Cd-Y-Ag compound CdY2Ag (P4/mmm) | PBEsol | V/N 24 A^3/atom
Mn-Mo compound Mn3Mo (Immm) | PBEsol | V/N 12 A^3/atom